| compound | case | functional | remark | stable charge state with the Fermi level at the VBM of monoclinic HfO2 [e] | charge state of lowest formation energy, Fermi level at the CBM of monoclinic HfO2 [e] |
|---|---|---|---|---|---|
| an O vacancy with added 2 F near the interface of monoclinic HfO2(001) on amorphous SiO2 | 0.6 Å into the amorphous SiO2 from interface 1 | DFT-HSE06 | one site in one model; shallow levels aren't counted | 2 | -2 |